- Al2BeTe4 (Amm2), (1 0 2) surface plane: r2SCAN+rVV10 surface energy σ 0.35 J m-2